## Y6BiS4 (Cmcm, no. 63)
DFT-r2SCAN results
electric field gradient Vzz at Bi: -34.5 ×10²¹ V/m²
asymmetry parameter η of the Bi EFG tensor: 0.58
abs(CQ) for Bi: 352 MHz
highest ν_NQR(Bi): 57.0 MHz

## Y4Cu3Bi8 (P-4m2, no. 115)
r²SCAN+rVV10 results
Y 4d orbital occupancy per atom: 2.1
band center ε_4d − EF of occupied Y states: -2.46 eV
Cu 3d orbital occupancy per atom: 9.8
band center ε_3d − EF of occupied Cu states: -3.37 eV
Bi 6s orbital occupancy per atom: 1.7
band center ε_6s − EF of occupied Bi states: -11.15 eV

## C16H17BrO4 (P21)
r²SCAN+rVV10 results
electron mass parallel to the b-axis: 7.3 m0
electron effective mass along the c axis: 40 m0

## Ag3Zn4Ga (P4/mmm)
DFT-r2SCAN results
Ag 4d orbital occupancy per atom: 9.9
band center ε_4d − EF of occupied Ag states: -5.48 eV
Zn 3d orbital occupancy per atom: 10
band center ε_3d − EF of occupied Zn states: -7.92 eV
Ga 4s orbital occupancy per atom: 1.4
band center ε_4s − EF of occupied Ga states: -6.29 eV

## Ag3PuBr2F6 (C2/m, no. 12)
DFT-r2SCAN results
theoretical Eg (with SOC): 0.00 eV

## RbNbSi3O9 (P-6c2, no. 188)
DFT-r2SCAN results
E_above_hull: 0.0 meV per atom
cohesive energy per atom: 6.29 eV/atom
density: 3.36 g/cm^3

## Na3Cr2MoO6 (C2/m, no. 12)
DFT-HSE06 results
theoretical direct band gap: 4.07 eV

## LaMnC2 (Amm2, no. 38)
DFT-r2SCAN results
product of resistivity and electron mean free path along the least favourable axis: 58.8 ×10⁻¹⁶ Ω m²
degree of transport spin polarisation: -19 %

## Ba3Sn2Sb4 (C2/m, no. 12)
r²SCAN+rVV10 results
⟨V_Bader⟩(Ba): 30.1 Å3
⟨V_Bader⟩(Sn): 31.0 Å3
⟨V_Bader⟩(Sb): 44.4 Å3

## NaV(NH3)O3 (P6_3, no. 173)
DFT-r2SCAN results
⟨V_Bader⟩(Na): 8.4 Å3
⟨V_Bader⟩(V): 8.0 Å3
⟨V_Bader⟩(O): 18.5 Å3
⟨V_Bader⟩(N): 15.9 Å3
⟨V_Bader⟩(H): 2.6 Å3

## Rb4CuAuAs2 (C2/m, no. 12)
r²SCAN+rVV10 results
conduction-band density-of-states effective mass: 0.50 m0
Nc at 300 K: 8.7e+18 cm^-3
energy separation to the next conduction band: 0.27 eV
effective mass (holes): 2.9 m0
m*_DOS,h: 2.7 m0
Nv at 300 K: 1.1e+20 cm^-3

## RbFe(SO4)2 (P-3, no. 147)
GW (G0W0 from r²SCAN) results
theoretical direct band gap: 4.42 eV
theoretical Eg (with SOC): 4.37 eV
spectral weight of the quasiparticle peak at the VBM: 0.72
quasiparticle renormalization factor Z at the CBM: 0.63

## PbZnSiO4 (Pna2_1, no. 33)
r²SCAN shifted to the HSE06 gap results
refractive index in the long-wavelength limit: 1.89
ε∞: 3.58
refractive index at 589 nm: 1.93
long-wavelength birefringence: 0.014
Δn(589 nm): 0.016
V-number: 31
experiment: refractive index 1.95 (larsenite, at 589 nm, single mean value for anisotropic crystal)

## Y5PTe4 (I4/mmm, no. 139)
r²SCAN+rVV10 results
shear modulus: 37.8 GPa
Young's modulus: 95.6 GPa
Poisson's ratio: 0.26
density: 5.91 g/cm^3
bulk modulus (K): 66.6 GPa
A^U: 1.0

## Mg5Ir2AgIn2 (P4/mbm, no. 127)
DFT-r2SCAN results
mean Bader charge on magnesium atoms: 1.49 e
mean Bader charge on iridium atoms: -2.74 e
mean Bader charge on silver atoms: -1.68 e
mean Bader charge on indium atoms: -0.15 e

## Zr2TcRu (Fm-3m, no. 225)
DFT-r2SCAN results
theoretical E_gap: 0.00 eV

## Pb5S2I6 (C2/m)
r²SCAN+rVV10 results
shear modulus: 11.4 GPa
Young's modulus: 29.1 GPa
Poisson's ratio: 0.28
density: 6.65 g/cm^3
bulk modulus (K): 21.5 GPa
A^U: 0.36
experiment: density 6.61 g/cm³ (monoclinic)

## Sr2Ge (P6_3/mmc, no. 194)
DFT-r2SCAN results
reflectance (λ = 450 nm): 52 %
reflectance (λ = 550 nm): 48 %
reflectance (λ = 633 nm): 48 %
reflectance (λ = 650 nm): 47 %

## PtCuGa (P3m1, no. 156)
DFT-r2SCAN results
5d-projected local density of states at the Fermi level per eV per platinum atom: 0.26
3d-projected local density of states at the Fermi level per eV per copper atom: 0.077
4s-projected local density of states at the Fermi level per eV per gallium atom: 0.070
4p-projected local density of states at the Fermi level per eV per gallium atom: 0.25

## Y10CoAl3 (P6_3/mmc, no. 194)
DFT-r2SCAN results
magnetic moment: 0.11 Bohr magnetons per atom

## NbMo (Cmmm, no. 65)
DFT-r2SCAN results
imaginary dielectric function ε2 (interband only) at 3 eV: 18
imaginary dielectric function ε2 (interband only) at 5 eV: 20

## Hf2CuAl3 (Cm, no. 8)
DFT-r2SCAN results
ħω_p (intraband, unscreened): 3.46 eV
lowest unscreened intraband plasma energy over electric-field directions: 2.63 eV
lowest bulk plasmon energy: 16.70 eV
solar absorptance at zero transmittance: 47 %
visible light transmission (VLT) through a 10 nm film: 24 %
spectral width of the hyperbolic regime: 0.00 eV

## TlHSeO4 (P2_1/m, no. 11)
r²SCAN shifted to the HSE06 gap results
energy at which direct absorption first reaches 1 per micrometre: 5.16 eV
theoretical absorption onset relative to the band gap: 0.06 eV
energy at which direct absorption first reaches 10 per micrometre: 5.50 eV
direct-transition absorption coefficient α(589 nm): 0.00 per μm
η_max of an ideal 0.5 μm thick solar cell (direct transitions only): 0.0 %

## C28H34N4O4 (P-1, no. 2)
r²SCAN+rVV10 results
⟨V_Bader⟩(C): 8.7 Å3
⟨V_Bader⟩(H): 6.7 Å3
⟨V_Bader⟩(O): 13.8 Å3
⟨V_Bader⟩(N): 15.6 Å3